DFT results

C2H7ClN4O5 (P21/c), 2 GPa by r2SCAN+D3(BJ) → average volume per atom 9 Å³ per atom
TlSnSbBr6 (P312) by r²SCAN → average volume per atom 38 Å³ per atom
SnSSe (P63mc) by r2SCAN+rVV10 → average volume per atom 25 Å³ per atom
Sc6SeTe8 (P3m1), +2% (0001) biaxial strain by r2SCAN+rVV10 → average volume per atom 30 Å³ per atom
Hf2TaZrS8 (P3m1) by LDA → average volume per atom 20 Å³ per atom
Ti2CrCoPt2Al2 (Pmmm), +0.75% uniaxial deformation along [100] by PET-OMat-S (machine-learned potential) → average volume per atom 14 Å³ per atom
Hf4InC3 (P63/mmc) by PBEsol → average volume per atom 15 Å³ per atom
NbMnPd6 (P4/mmm) by PBEsol → average volume per atom 15 Å³ per atom
TlKIn2O2 (Cm) by r²SCAN → average volume per atom 23 Å³ per atom
NbGaO2 (R-3m) by r²SCAN → average volume per atom 13 Å³ per atom
CoAg (P21/m) by MACE-MPA-0 (machine-learned potential) (remark: doubtful) → average volume per atom 15 Å³ per atom
In6AlSb7 (R3m), +1.5% uniaxial strain along [1-100] by SevenNet-0 (machine-learned potential) → average volume per atom 36 Å³ per atom